Computed values

We ran PBEsol on Ni3Co2Fe5 (P2/m, no. 10) (-2% uniaxial strain along [010]) and found that its longest Co bond length in the first coordination shell is 2.489 Å and its mean transverse strain ε_trans is 0.555 %.
We ran PBEsol on ordered NbAs0.5P0.5 (Imm2, no. 44) (-2.25% biaxial strain in the (001) plane) and found that its DOS within ~0.2 eV of EF is 0.195 states/eV per atom, its energy relative to the unstrained structure is 19.03 meV per atom and its mean in-plane normal stress in the tension-positive convention is -8.171 GPa.
We ran PBEsol on InBP2 (P3m1, no. 156) and found that its formation energy is 0.15 eV/atom.
When ordered SrHf0.5Ti0.5O3 (Amm2, no. 38) (-1% biaxial strain in the (001) plane) is calculated with PBE, the unit-cell parameter a is 7.921 Å, the b-axis lattice constant is 5.708 Å, the length of lattice vector c is 5.864 Å, the crystal density is 6.234 g/cc, the mean nearest-neighbour (NN) spacing is 2.080 Å and the shortest Hf–neighbor distance in the first coordination shell is 2.021 Å.